DFT results

Crystal; Symmetry; Theory; Net moment [μB per atom]
EuCu2Sb2; P4/nmm; r2SCAN; 0.00